Computed values

rev-vdW-DF2 run on CH3N adsorbed on Mo(110) (remark: this method missed its lab check) finished: formation energy referenced to gas-phase CH₄, NH₃ and H₂ = -0.68 eV
ωB97M-V/SMD//B3LYP-D4 with no outer waters run on the aqueous conversion of [Y(OH)4(H2O)2]⁻ (distorted octahedral, singlet) to [Y(OH)4(H2O)]⁻ (trigonal bipyramidal, singlet), balanced by liquid water (remark: not checked against measurements) finished: standard Gibbs energy change (ΔG°, 25 °C) = -12.3 kJ mol⁻¹
GGA-PBEsol run on wurtzite Al₀.₇₅Sc₀.₂₅N co-doped with Ca (4.17% of cation sites) and Si (4.17% of cation sites), stress-free, one quasi-random Al32Sc12Si2Ca2N48 cell (remark: the same calculation in r2SCAN+rVV10 missed its lab check) finished: optical dielectric constant normal to the c-axis = 5.28, ion-clamped dielectric constant parallel to c = 5.53
r2SCAN + T-matrix and Boltzmann transport run on zinc-blende InP (F-43m), Au on In's site, neutral, 2 unpaired electrons, 1e20 defects/cm³ (remark: this method missed its lab check; leaves out scattering by the defect's spin or reorientation; sensitive to a small gap between the defect's levels) finished: drop in κ_lat at room temperature = 80 %, increase in thermal resistivity at room temperature = 63 m K/kW
rev-vdW-DF2 run on Ag_Nb in Nb(110) (site depth 4.6 Å) (remark: this method missed its lab check on pure metals) finished: E_f(Ag_Nb) with respect to solid Ag and Nb = 0.47 eV
GGA-PBEsol run on 4-formula-unit SrTiO₃ perovskite supercell with 1 La substituted for Sr and 1 Al for Ti, lowest arrangement found, (001) film at +1% biaxial strain, space group P1 (remark: not checked against measurements; for one orientation of the dopants) finished: energy of the strained cell relative to the stress-free cell = 17.0 meV per formula unit, ½(σ_11 + σ_22) in the film plane (positive when tensile) = 3.5 GPa
optB88-vdW//r2SCAN+rVV10 run on non-crystalline Si₃N₄ with 4.3 surface NH₂ and 4.3 surface NH per square nanometer, reaction N-H* + HfCp(NMe2)3 → N-Hf(C5H5)(NMe2)2* + HNMe2 (HfCp(NMe2)3 = (cyclopentadienyl)tris(dimethylamido)hafnium) at a full inhibitor layer of acetylacetone (enol) (bound by Hacac + NH2* → C5H7O2* + NH3; 3.4 per nm²), 1.16 nm² cell (remark: not checked against measurements; from a constrained structure, not a true saddle; its edge-sharing tetrahedra may be unusually reactive; one patch of a glass that a learned potential made; the slab has a lower form) finished: transition-state energy relative to the separated reactants = 7.02 eV, barrier height measured from the adsorbed state = 7.89 eV, E_TS(inhibited) − E_TS(uninhibited), each at its best site = 7.63 eV
rev-vdW-DF2 run on 2-atom Bi cluster on H-passivated Si(111) with one H per surface Si atom, unreacted with the surface (remark: the same calculation in r2SCAN+rVV10 missed its lab check) finished: energy of the heaped or upright form less the flat-lying form = 0.05 eV
r2SCAN-D4/SMD//B3LYP-D4 run on F⁻-promoted hydrolytic cleavage of the Si–N bond of Si(NHSiH₃)₂(OH)-NHSiH₃ (a cluster representing silicon nitride) in water, 3 further explicit waters, etchant at 1 mol/L, associative path (remark: this method missed its lab check) finished: ΔG(separated reactants → reactant complex) at 25 °C = 8.9 kJ mol⁻¹, ΔG_TS1 referenced to the separate reactants (Si–O bond making and H transfer, T = 25 °C) = 86.2 kJ mol⁻¹, relative Gibbs energy of intermediate 1 (adduct, 25 °C, separated reactants = 0) = 67.3 kJ mol⁻¹, relative Gibbs energy of TS2 (2 H transfers, 25 °C, separated reactants = 0) = 73.1 kJ mol⁻¹, ΔG(separated reactants → adduct Int2) at 25 °C = 38.7 kJ mol⁻¹, ΔG(separated reactants → Si-N cleavage TS3) at 25 °C = 38.9 kJ mol⁻¹
r²SCAN run on Si-doped m-ZrO₂ (P21/c), 6.25 cat% Si, clamped to the polar phase's (001) plane at -1% biaxial strain, in its own lowest orientation, one quasi-random Zr30Si2O64 cell (remark: not checked against measurements; the monoclinic phase is strongly distorted) finished: shortest pseudocubic lattice parameter = 5.009 angstrom, length of the middle pseudocubic axis = 5.275 angstrom, longest pseudocubic lattice constant = 5.420 angstrom
HSE06 on r2SCAN+rVV10 geometries run on free-standing fluorite-type CeO₂ (Fm-3m) nanosheet with (100) faces and 8 cation layers, bare (remark: not checked against measurements) finished: surface formation energy (mean of both faces) = 1.55 J/m^2, energy relative to the bulk cubic (fluorite, Fm-3m) phase = 355.2 meV per cation, absolute vacuum-level difference between the two surfaces = 0.01 eV
harmonic transition-state theory on optB88-vdW//rev-vdW-DF2 run on the reaction SiBr2N(CH3)2* → N(CH3)2* + SiBr2* on Si-terminated Mo3Si(110) (remark: the same calculation in rev-vdW-DF2 missed its lab check on barriers) finished: log10 of the forward rate coefficient in s⁻¹ at 200 °C = 7.5, log10 of the forward rate coefficient in s⁻¹ at 300 °C = 8.6, log10 of the forward rate coefficient in s⁻¹ at 400 °C = 9.3, log10 of the reverse reaction rate per site in s⁻¹ at unit coverages and 300 °C = 10.4